First-principles data

Task: estimate the RPBE result for the Σ3 (112)[1-10] symmetric tilt grain boundary in bcc Mo (pulled along its normal at 0 K with the lateral lattice held, 20-site bicrystal 2.7 Å across at its narrowest with boundaries 13 Å apart) (remark: not checked against measurements; too small to tell from the scatter between runs).
Answer: change in the ideal tensile strength from the perfect crystal's (that being pulled the same way in its smallest cell) -7.5 %